At the rigid-ion Morse (force field) level, O4SiSn (space group P321) shows a volume of 20.2 Å³ per atom.

According to GGA-PBEsol, cubic perovskite O3PbSn (remark: without LO-TO splitting) has a highest zone-center phonon frequency of 677 cm⁻¹.